Computed values

crystal & space group & system & theory & result \\
\hline
Si3H & - & 2D form & PBE & electron affinity 3.69 eV \\
antifluorite Be2B & Fm-3m & (111) surface, 13.2 Å film & PBEsol & vacuum work function 4.48 eV \\